Simulation summary

compound & case & method & remark & result \\
\hline
reaction Ru(CO)4* → Ru(CO)3* + CO* on Al-terminated RuAl(100) whose surface already holds 1.9 CH3CH(CH2)CH3 per nm² & 1.07 nm² cell & harmonic transition-state theory on optB88-vdW//rev-vdW-DF2 & the same calculation in rev-vdW-DF2 missed its lab check on clean surfaces' barriers; may be too fast, as any rise to the separated fragments isn't counted & log10 of the reactive sticking coefficient at 300 °C, neglecting site blocking by the layer 0.0 \\
Al(C2H5)2Cl adsorbed on Al-terminated θ-CuAl2(001) & - & r²SCAN+rVV10//rev-vdW-DF2 & the same calculation in rev-vdW-DF2 missed its lab check on binding energies & harmonic ΔG_ads at 200 °C, 10 Pa -0.29 eV; harmonic ΔG_ads at 300 °C, 10 Pa -0.02 eV; harmonic ΔG_ads at 400 °C, 10 Pa 0.24 eV \\